Calculated properties

Q: What does PBEsol give for the neutral Au vacancy (site 3 of 3) in Sr2Au4ZnGe3 [P-4m2] (30-atom cell)?
A: The D(E) averaged from about 0.4 eV below to about 0.4 eV above EF is 0.409 states/eV per atom.

Task: estimate the r²SCAN result for a substitutional P impurity at the N site in Zr2InN [P63/mmc] (12.5% P).
Answer: D(E) averaged from about 0.4 eV below to about 0.4 eV above EF 0.398 states/eV per atom

Task: estimate the HSE03 result for Sr2Au3Bi [Fmmm].
Answer: D(E) averaged from about 0.4 eV below to about 0.4 eV above EF 0.259 states/eV per atom

Q: What does PBEsol give for CaAuAs [P31m]?
A: The D(E) averaged from about 0.4 eV below to about 0.4 eV above EF is 0.139 states/eV per atom.

Task: estimate the MN12-L result for Nb3Ge2 [P4/mbm].
Answer: D(E) averaged from about 0.4 eV below to about 0.4 eV above EF 0.519 states/eV per atom

Task: estimate the GAM result for a substitutional In impurity at the Sb site in Pt6CuSb [Fm-3m] (1 in 4).
Answer: D(E) averaged from about 0.4 eV below to about 0.4 eV above EF 0.808 states/eV per atom

Q: What does HSE06 give for a substitutional Ga impurity at the Sn site (14-fold site) in Nb4Sn3 [I4/mmm] (1 in 15)?
A: The D(E) averaged from about 0.4 eV below to about 0.4 eV above EF is 0.429 states/eV per atom.

Task: estimate the r²SCAN result for the neutral Pt vacancy in HfPtGa6 [R-3m] (32-atom cell).
Answer: D(E) averaged from about 0.4 eV below to about 0.4 eV above EF 0.326 states/eV per atom

Task: estimate the BEEF-vdW result for the neutral In vacancy in ScCoCuIn [F-43m] (32-atom cell).
Answer: D(E) averaged from about 0.4 eV below to about 0.4 eV above EF 0.727 states/eV per atom, spin polarization near the Fermi level -14.31 %, total magnetization of the cell 4.851 Bohr magnetons and maximum site-projected spin moment 0.702 Bohr magnetons

Task: estimate the PBEsol result for a neutral native Au interstitial in Sr2AuZn3 [Fmmm] (36-atom cell).
Answer: D(E) averaged from about 0.4 eV below to about 0.4 eV above EF 0.609 states/eV per atom

Q: What does rSCAN give for N substituting for B in RuB [P-6m2] (12.5% N)?
A: The D(E) averaged from about 0.4 eV below to about 0.4 eV above EF is 0.312 states/eV per atom.

Q: What does HSE06 give for Sr4PSe2 [P21/m]?
A: The D(E) averaged from about 0.4 eV below to about 0.4 eV above EF is 0.372 states/eV per atom.

Q: What does PBEsol give for a substitutional Sb impurity at the Al site (next to 8 Al and 4 Ti) in HfGa2-type TiAl2 (1 in 16)?
A: The D(E) averaged from about 0.4 eV below to about 0.4 eV above EF is 0.516 states/eV per atom.

Task: estimate the LDA result for a substitutional Se impurity at the I site in Cs2TaI6 [Fm-3m] (1 in 24).
Answer: D(E) averaged from about 0.4 eV below to about 0.4 eV above EF 0.647 states/eV per atom

Q: What does r²SCAN give for a substitutional Cd impurity at the Al site in TiCu2Al [Fm-3m] (1 in 8)?
A: The D(E) averaged from about 0.4 eV below to about 0.4 eV above EF is 0.400 states/eV per atom.

Task: estimate the PBEsol result for a substitutional In impurity at the Mg site (site 2 of 3) in Mg7Sb [P-6m2] (1 in 42).
Answer: D(E) averaged from about 0.4 eV below to about 0.4 eV above EF 0.401 states/eV per atom

Task: estimate the LDA result for HfSi2 [P21/m].
Answer: D(E) averaged from about 0.4 eV below to about 0.4 eV above EF 0.294 states/eV per atom

Q: What does PBEsol give for the neutral Mo vacancy in Mo4Cr [I4/m] (25-atom cell)?
A: The D(E) averaged from about 0.4 eV below to about 0.4 eV above EF is 0.727 states/eV per atom.

Task: estimate the mBEEF result for a neutral Au vacancy (12-fold site) in Mg8Au3Bi2 [Cmmm] (26-atom cell) (remark: doubtful).
Answer: D(E) averaged from about 0.4 eV below to about 0.4 eV above EF 0.300 states/eV per atom

Q: What does HSE06 give for a neutral Mg vacancy (next to 4 Mg and 4 Zr) in Mg2ZrRh [F-43m] (32-atom cell)?
A: The D(E) averaged from about 0.4 eV below to about 0.4 eV above EF is 0.553 states/eV per atom.

Q: What does LDA give for the neutral La vacancy in La2Ni4AlP3 [P-4m2] (30-atom cell)?
A: The D(E) averaged from about 0.4 eV below to about 0.4 eV above EF is 0.608 states/eV per atom.

Task: estimate the r2SCAN+SOC result for Ba substituting for Th in Th2Al2C3 [Pnnm] (1 in 8).
Answer: D(E) averaged from about 0.4 eV below to about 0.4 eV above EF 0.287 states/eV per atom

Task: estimate the HISS result for a neutral Y-on-Pd antisite in Y2PdAuAl4 [Amm2] (32-atom cell).
Answer: D(E) averaged from about 0.4 eV below to about 0.4 eV above EF 0.258 states/eV per atom

Q: What does HSE06 give for IrAgBi2O8 [P2/m]?
A: The D(E) averaged from about 0.4 eV below to about 0.4 eV above EF is 0.346 states/eV per atom.